Calculated properties

Calculations on As₄Se₄Br₃Cl in Cm, #8 with r2SCAN+D3(BJ) yield an atomic volume of 25.4 Å^3/atom. Calculations on SrPdZnAl2 in I4mm with HSEsol yield a calculated band gap of 0.00 eV. With r2SCAN, we obtain for Ba₃NiO₄ (barium nickel oxide) in R3̄c, #167 (-1.2% uniaxial strain along [11-20]) a length of lattice vector a of 7.828 angstrom, a lattice constant c of 16.74 angstrom, a calculated density of 6.045 g/cc, a mean nearest-neighbour distance of 2.259 angstrom, a shortest Ni–neighbor distance in the first coordination shell of 1.810 angstrom and a longest center-to-vertex distance in the Ni coordination polyhedron of 1.816 angstrom. With HSE06+D3(BJ), we obtain for PF3 in Ama2 (at 1.5 GPa) a calculated band gap of 7.27 eV.